Formula & Space group & Case & Functional & Result \\
\hline
2H-WTe$_{2}$ & P6$_{3}$/mmc, hexagonal & 2D sheet, 1 ML & LDA & conduction band minimum below the vacuum level 3.73 eV \\
La$_{2}$SO$_{6}$ & C2/c, monoclinic & - & MACE-MPA-0+D3(BJ) (machine-learned potential) & volume 13.6 A^3/atom \\
HfCoSi & F-43m & (110) surface, 6.1 Å film & PBE & magnetic moment per atom 0.00 μB per atom \\
GaIn$_{2}$Sb$_{2}$As & Cm, monoclinic & (010) facet, thickness t = 6.7 Å & PBE & E$_{vac}$ − E$_{VBM}$ 4.73 eV \\